Simulation summary

| Crystal | Space group | Functional | p-type Fermi-level pinning energy above the valence-band maximum [eV] | Upper limit of the Fermi level under n-type doping, measured down from the CBM [eV] |
|---|---|---|---|---|
| Cs₂In₂As₂O | No. 12 | the study of doping limits (r2SCAN+rVV10, against HSE06's band edges) | -0.07 | -0.51 |